Calculated properties

MgPt4Zn2Ge (P4/mmm) by PET-OMat-S (machine-learned potential) => bulk modulus 153 GPa
BeZnSnGeP4 (I-4) by PET-OMAD-S (machine-learned potential) => volume 19.7 Å3/atom
Ge5Si7 (Pm), C incorporated on the Ge sublattice (site 1 of 5), 1 in 10 by PBEsol => ΔE_sub 1.32 eV
PuNi5 (P6/mmm) by LDA => density of states N(E) averaged over approximately EF ± 0.4 eV 1.934 states/eV per atom, spin polarization P close to the Fermi level 68.18 %, largest on-site spin moment 4.318 μ_B
SnTeS4 (Pmn2_1), 2D form, 4 layers by TPSS => calculated smallest valence-to-conduction band gap at the same k-point 1.144 eV
AcOBr (P4/nmm), neutral Ac interstitial, 24-atom cell by PBEsol => maximum atomic displacement in the host lattice 0.656 Å
In5GaP3As3 (Pmm2), neutral native Ga interstitial, 24-atom cell, from the pure elements by PBEsol (remark: doubtful) => formation energy E_f 2.01 eV
Ti2InN MAX phase, Cd incorporated on the In sublattice, 1 in 8 by LDA (remark: doubtful: it includes the strain energy of another functional's geometry) => ΔE_sub 0.21 eV
fergusonite YNbO4 (C2/c), vanadium incorporated on the Nb sublattice, 1 in 4 by optPBE-vdW => ΔE_sub 1.31 eV
Mn3Cu4Ge2 (P-62m), (10-10) surface, 12.0 Å film by r2SCAN => density of states N(E) averaged over approximately EF ± 0.2 eV 0.377 states/eV per atom, spin polarization P close to the Fermi level -13.03 %, largest on-site spin moment 4.054 μ_B
CaH2PbO2Br2 (Cm) by r2SCAN => electron band mass 0.57 mₑ
MgTi5 (P-6m2), (11-20) surface, 8.8 Å film by LDA => calculated electronic band gap 0.00 eV
ordered InP0.5As0.5 (Pmn2_1), (110) surface, 8.2 Å film by rev-vdW-DF2 (remark: doubtful: it includes the strain energy of another functional's geometry) => surface energy σ 0.76 J/m²
SrRhPdP2 (I-4m2), (100) surface, 6.2 Å film by PBEsol => work function φ 3.76 eV
NbW2Mo (F-43m), (110) surface, 4.5 Å film by HSE06 (remark: doubtful) => density of states N(E) averaged over approximately EF ± 0.2 eV 0.606 states/eV per atom
Li4CaSc3 (Cmmm) by PET-OMAD-S (machine-learned potential) => Voigt–Reuss–Hill shear modulus 14.00 GPa, E_VRH 36.24 GPa, highest Γ-point phonon frequency of the simulation cell 347.3 cm⁻¹, VRH Poisson's ratio 0.295, longitudinal acoustic velocity (polycrystalline average) 5.051 km s⁻¹, vt (polycrystal) 2.725 km s⁻¹
WMoNi2 (P4/mmm), V substituting for W, 1 in 8 by r2SCAN+rVV10 => ΔE_sub -0.69 eV
TiNbFe4 (P-3m1), (10-10) surface, 4.0 Å film by r2SCAN (remark: doubtful) => net magnetic moment μ 1.28 μB per atom
SnZnTe2 (P6_3mc), 2D form, 1 layer by HSE06+D3(BJ) => calculated electronic band gap 1.57 eV
pyrite-type PbO2 (Pa-3), Rh incorporated on the Pb sublattice, 1 in 8 by OFR2 (remark: doubtful: it includes the strain energy of another functional's geometry) => ΔE_sub 0.68 eV
HfFeB4 (Cmmm), neutral C interstitial, 24-atom cell, from the pure elements by rMS-RPBEl (remark: doubtful: it includes the strain energy of another functional's geometry) => formation energy E_f 5.00 eV
Cr3PtN (Pm-3m) by r2SCAN (remark: not the ground state; doubtful) => density of states N(E) averaged over approximately EF ± 0.4 eV 1.218 states/eV per atom
Ni3GeSi (P-6m2) by LDA => calculated electronic band gap 0.00 eV
RbKAu2S2 (Amm2), P substituting for S (6-fold site), 1 in 8 by r2SCAN => total spin magnetic moment of the cell 1 μ_B, largest on-site spin moment 0.354 μ_B